LDA gives Ti₂SiMoC₄ (space group P3m1) ((0001) in-plane biaxial strain of -3%) a density of states within about 0.4 eV of the Fermi energy of 0.370 states/eV per atom.
GGA-PBEsol gives Hf₃Fe₂Ni (space group I4/mmm) a density of states within about 0.4 eV of the Fermi energy of 0.762 states/eV per atom.
GGA-PBEsol predicts that Ba₇Sb₃N₂ (space group I4/mmm) has a density of states within about 0.4 eV of the Fermi energy of 0.555 states/eV per atom.
GGA-PBEsol gives Mn₂IrCo₂PdGa₂ (space group Pmmm) a density of states within about 0.4 eV of the Fermi energy of 0.490 states/eV per atom, a DOS spin polarization near EF of 37.39 %, a largest local spin magnetic moment μ_spin of 3.270 μB and an energy relative to the P4̄m2 ordering of 41.48 meV per atom.
LDA predicts that Zr₂VCo₂Cu (space group P2₁/m) has a density of states within about 0.4 eV of the Fermi energy of 1.139 states/eV per atom.
GGA-PBEsol gives MnCo6Ga6 (space group Immm) a density of states within about 0.4 eV of the Fermi energy of 1.050 states/eV per atom, a DOS spin polarization near EF of -57.98 % and a largest local spin magnetic moment μ_spin of 3.428 μB.
WC gives CuCo₂Al₃ (space group I4/mmm) a density of states within about 0.4 eV of the Fermi energy of 0.505 states/eV per atom.
HSE06 gives Hf2TaPtS8 (space group P3m1) a density of states within about 0.4 eV of the Fermi energy of 0.169 states/eV per atom.
BLYP predicts that W₂O₅ (space group C2/c) has a density of states within about 0.4 eV of the Fermi energy of 0.370 states/eV per atom.
HSEsol predicts that CrRu2MgZn (space group Pmmn) (+1.5% biaxial strain in the (100) plane) has a density of states within about 0.4 eV of the Fermi energy of 0.305 states/eV per atom, an E(ε) − E(0) of 3.537 meV per atom and a direction-averaged in-plane stress σip (positive for tension) of 2.818 GPa.
r²SCAN gives Ca₃Cu₇MgZn (space group R3m) a density of states within about 0.4 eV of the Fermi energy of 0.458 states/eV per atom.
r2SCAN+SOC predicts that MgPd₂Zn (space group P4/mmm) (P4/mmm-type order, 67% pairs of dissimilar atoms) (remark: doubtful: the k-mesh, or the interpolation on it, may be too coarse) has a density of states within about 0.4 eV of the Fermi energy of 0.260 states/eV per atom and an energy relative to the Fm3̄m ordering of -8.441 meV per atom.
HSE12 gives NbW₂MoS₈ (space group P3m1) (+2.4% uniaxial deformation along [11̄00]) a density of states within about 0.4 eV of the Fermi energy of 0.158 states/eV per atom.
r²SCAN predicts that CrRhNi2 (space group F222) (+1.2% biaxial strain in the (001) plane) (remark: doubtful) has a density of states within about 0.4 eV of the Fermi energy of 1.174 states/eV per atom, a largest local spin magnetic moment μ_spin of 2.759 μB and a direction-averaged in-plane stress σip (positive for tension) of 3.271 GPa.
GGA-PBEsol predicts that Y3Ir3Sn (space group Cmcm) (on the lattice of Y3Co3Sn) has a density of states within about 0.4 eV of the Fermi energy of 0.615 states/eV per atom.
GGA-PBEsol predicts that tetragonal Nb₅Ge₃ (under 15 GPa) has a density of states within about 0.4 eV of the Fermi energy of 0.422 states/eV per atom.